In$_3$Br$_4$ (indium bromide) (space group #221), (310)-oriented surface / r2SCAN+rVV10 / surface energy 0.05 J m-2
LiAlSi$_2$C$_3$ (space group #36), carriers: holes / a thermal average over PBEsol's bands (fitted to HSE06's) / conductivity effective mass of holes from the HSE06 band structure 0.551 mₑ
Na$_2$CdBr$_4$ (sodium cadmium bromide) (space group #65) / r2SCAN+rVV10 / bulk modulus B$_0$ 18 GPa
Mg$_{17}$CoO$_{18}$ (magnesium cobalt oxide) (space group #164) / r2SCAN+U / mean atomic volume 9.3 Å^3/atom
NaCaNi$_2$H$_6$ (sodium calcium nickel hydride) (space group #225) / r2SCAN / mass per unit volume 3.79 g cm⁻³ / cohesive energy per atom 3.04 eV/atom / D(E$_F$) 0.128 per eV per atom
CuCd$_2$InS$_4$ (copper cadmium indium sulfide) (space group #82) / r2SCAN+rVV10 / G 21 GPa / Young modulus 56 GPa
intermetallic Ba$_2$Ni$_2$Cu (space group #64) / anisotropic Eliashberg theory in r2SCAN / anisotropic Eliashberg T$_c$ (r2SCAN, with any spin-orbit correction) 0.2 K
Sc7Ni2Ga (space group Cmc21) / r2SCAN, from the Fermi surface / average Drude plasma frequency 1.26 eV